{"formula": "film of Ni2Ge on SiGe(110)", "xc": "r2SCAN with HSE06 band edges", "n-type SBH [eV]": 0.561, "p-type SBH [eV]": 0.473}